DFT results

| compound | symmetry | case | functional | remark | bulk modulus B [GPa] |
|---|---|---|---|---|---|
| Sn₂HfO₄ | P4₂/mbc, #135 | - | r2SCAN | - | 64 |
| HfZrPtS6 | Cm | on the lattice of HfZrPtSe6 | rVV10 | - | 14 |
| MgMnCoPt | F-43m | on the lattice of MgMnRhPt | PBEsol | - | 103 |
| K2AgAuS2 | C2/m | - | LDA | - | 27 |
| Pt₅NiP | P4/mmm, #123 | - | PET-OMat-S (machine-learned potential) | - | 215 |
| Cr₆SnP | Pm3̄, #200 | - | r2SCAN | doubtful | 198 |
| Ag₄Pb | R3̄m, #166 | - | r2SCAN | - | 74 |
| Ti₂GaSi | P6₃/mmc, #194 | - | PET-OMAD-S (machine-learned potential) | - | 104 |
| Sr₂AgO₂Cl | R3̄m, #166 | - | SevenNet-l3i5+D3(BJ) (machine-learned potential) | - | 56 |
| RhCu₁₁ | C2/m, #12 | - | PBEsol | - | 177 |
| Mg₆SSe₄Te | P3m1, #156 | - | MACE-MPA-0 (machine-learned potential) | - | 46 |
| MoCu₃Te₄ | P4̄3m, #215 | - | PET-OMat-S (machine-learned potential) | - | 27 |
| Rb₃Cl₂Br | P3̄m1, #164 | - | PBEsol+D3 | - | 15 |
| AgPS | Pnma | - | PET-OMat-S (machine-learned potential) | - | 52 |
| Hf4CN | I-4m2 | - | MACE-MPA-0 (machine-learned potential) | - | 170 |
| ordered Mg₀.₅Cd₀.₅Se | R3m, #160 | - | PBEsol | - | 50 |
| KPb₃ | R3̄m, #166 | - | WC | - | 23 |
| CuHg2GaSe4 | Ama2 | - | PET-OMat-S (machine-learned potential) | - | 49 |
| CsPbH | P21/m | - | PBEsol | - | 11 |
| La₂Ru₃CoAl₄ | P4̄m2, #115 | - | PET-OMat-S (machine-learned potential) | - | 98 |
| LuRhH₆ | R3̄m, #166 | - | PET-OMat-S (machine-learned potential) | - | 75 |
| BeAg₂GeO₄ | I4̄, #82 | - | r2SCAN | - | 130 |
| SrLaAg₂Si₂ | Pmma, #51 | - | SevenNet-l3i5 (machine-learned potential) | doubtful: it relaxed to a cell whose proportions differ from the given one's by over 8% | 63 |
| CoNiSn₂ | P2₁/m, #11 | - | PBEsol | - | 130 |
| Ti₃Si₅Ge | C2, #5 | - | r2SCAN | - | 146 |
| Sr₂CoPd₃Ge₄ | P4̄m2, #115 | - | PET-OMat-S (machine-learned potential) | - | 83 |
| Al2PAs | R-3m | on the lattice of Ga2PAs | PET-OMat-S+D3(BJ) (machine-learned potential) | - | 77 |
| Ti₄AuTl₃ | P4/mmm, #123 | - | SevenNet-l3i5 (machine-learned potential) | doubtful: it relaxed to a cell whose proportions differ from the given one's by over 8% | 95 |
| CrSeS | P3m1 | - | r2SCAN+rVV10 | - | 49 |
| HgInSbSe | R3m | on the lattice of CdInSbSe | PBEsol | - | 47 |
| ordered Ta₁.₅Nb₀.₅Mo | I4/mmm, #139 | I4/mmm order with 67% unlike pairs | PET-OMAD-S (machine-learned potential) | - | 194 |
| AuAlTe₂ | I4̄2d, #122 | - | optPBE-vdW | - | 48 |